Simulation summary

| compound | symmetry | method | remark | lowest zone-centre optic mode frequency (negative when imaginary) [cm-1] |
|---|---|---|---|---|
| BaCuMnSe₃ | Cmcm | PBEsol | - | 24.85 |
| ordered In₀.₅Ga₀.₅S | Cm | PET-OMat-S+D3(BJ) (machine-learned potential) | doubtful: it relaxed to a cell whose proportions differ from the given one's by over 8% | 81.14 |
| Mg₂GeO₄ (magnesium orthogermanate) | Pbam | MACE-MPA-0+D3(BJ) (machine-learned potential) | - | 87.31 |
| Hf₄AlC₂Se | P6̄m2 | PBEsol | - | 65.09 |
| BaSr2Pd | Cmcm | PBEsol | - | 34.27 |
| K2PbSnAs2 | P3m1 | PET-MAD-S 1.6+D3(BJ) (machine-learned potential) | - | 41.13 |
| NbVB | I4/mmm | PBEsol | - | 185.6 |
| SrScSn | P4/nmm | PBEsol | - | 77.67 |
| TiCo₈ | I4/mmm | PET-OMat-S (machine-learned potential) | - | 147.2 |
| TiV5 | C2/m | MEAM (force field) | - | 174.7 |
| SrAsH | P2₁/m | PET-OMat-S (machine-learned potential) | - | 56.60 |
| MnFeHfSi₂ | I4̄m2 | PBEsol | - | 136.9 |
| MgCdZnSe3 | Imm2 | PET-OMat-S (machine-learned potential) | - | 47.48 |
| FrSeO2F | P21/m | PBEsol | - | 25.14 |
| Pd₈In | I4/mmm | PBEsol | - | 119.7 |
| Ti2TaNi | P4/mmm | SOGGA | doubtful: it relaxed to a cell whose proportions differ from the given one's by over 8% | 123.7 |
| RbBeF3 | P212121 | SevenNet-0 (machine-learned potential) | - | 34.13 |
| Rb2CdSnTe4 | I-42m | PBEsol | - | 36.12 |
| Ga₅Al₇ | C2/m | PBEsol | - | 28.76 |
| Au₇In₆Sb₂ | P3̄m1 | PBEsol | - | 18.17 |
| Ru₄FeIr₄ | I4/mmm | r²SCAN | doubtful | 118.7 |
| Ti3Mo2 | R-3m | MACE-MPA-0 (machine-learned potential) | - | 167.6 |
| Na2TlPS4 | I-42m | PET-OMat-S (machine-learned potential) | - | 32.57 |
| Cs₂CuAuCl₆ | I4/mmm | MACE-MPA-0 (machine-learned potential) | - | 25.89 |